Simulation summary

MgAlON in R3m by r2SCAN+rVV10 -> energy of formation -2.2 eV/atom
V₂Al₅Ge₅ in #63 by RPBE -> adsorption energy of N by RPBE -0.56 eV